[DFT-r2SCAN] GaBO3 [Pnma]: electron density of states mass = 0.53 m_e, effective density of conduction states at 300 K = 9.6e+18 per cm³, distance to the next conduction band = 1.61 eV, hole mass = 5.6 m_e, hole density of states mass = 11 m_e, effective density of valence states at 300 K = 9.2e+20 per cm³
[DFT-r2SCAN] fcc LaH3: electron density of states mass = 3.2 m_e, effective density of conduction states at 300 K = 1.4e+20 per cm³, distance to the next conduction band = 0.00 eV, hole mass = 0.24 m_e, hole density of states mass = 0.23 m_e, effective density of valence states at 300 K = 2.8e+18 per cm³
[DFT-r2SCAN] ordered Mg0.5Cd0.5S [P4/mmm]: electron density of states mass = 0.24 m_e, effective density of conduction states at 300 K = 2.9e+18 per cm³, distance to the next conduction band = 1.82 eV, hole mass = 0.51 m_e, hole density of states mass = 1.8 m_e, effective density of valence states at 300 K = 5.9e+19 per cm³
[DFT-r2SCAN] LiAgMgF4 [Imma]: electron density of states mass = 0.66 m_e, effective density of conduction states at 300 K = 1.4e+19 per cm³, distance to the next conduction band = 4.08 eV, hole mass = 16 m_e, hole density of states mass = 13 m_e, effective density of valence states at 300 K = 1.1e+21 per cm³